Mg3Ti4N7 (R3) | r²SCAN | shear modulus: 182 GPa | elastic modulus (E): 432 GPa
V2MnFe6Al3 (Immm) | r²SCAN | shear modulus: 163 GPa | elastic modulus (E): 394 GPa